Crystal, Space group, Theory, Elastic constant (C44) [GPa], Elastic constant (C55) [GPa], Elastic constant (C66) [GPa]
Pt2PdB, "Cmcm, no. 63", DFT-r2SCAN, 36.1, 57.7, 97.8